At the rev-vdW-DF2 level, CuAlSe2 (Amm2) shows a unit cell dimension a of 3.555 angstrom, a unit-cell parameter b of 3.531 angstrom, a c-axis lattice parameter of 12.99 angstrom, a density of 5.059 g cm⁻³, an average nearest-neighbor distance ⟨d_NN⟩ of 2.496 angstrom and a mean layer spacing of 6.497 angstrom. Experimentally, CuAlSe2 (chalcopyrite, I-42d) has a density of 4.7 g/cm³. According to rev-vdW-DF2, GeTiO3 (R-3) has a unit cell dimension a of 5.011 angstrom, a c-axis lattice parameter of 19.61 angstrom, a density of 3.938 g cm⁻³, an average nearest-neighbor distance ⟨d_NN⟩ of 1.927 angstrom and a mean layer spacing of 6.536 angstrom.